Calculated properties

According to rVV10, Zr$_2$CAs in R3m (lattice parameters set to Ti$_2$CAs values) has a calculated band gap of 0.00 eV.
At the MACE-MPA-0 (machine-learned potential) level, magnesium gallium selenide (MgGa$_2$Se$_4$) in Fd$\bar{3}$m shows a shear modulus (Hill average) of 18.59 GPa, a Young's modulus (Hill average) of 50.70 GPa, an elastic constant C11 of 70.09 GPa, an elastic constant C12 of 57.67 GPa, an elastic constant C44 of 37.15 GPa and a Poisson's ratio (Hill average) of 0.363.
At the PBEsol level, antiperovskite Co$_3$CuN shows a net magnetic moment of 0.78 μB/atom.
At the rev-vdW-DF2 level, Lu$_3$ScTe$_3$O$_4$ in Amm2 (remark: doubtful: it includes the strain energy of another functional's geometry) shows a formation energy of -2.61 eV/atom.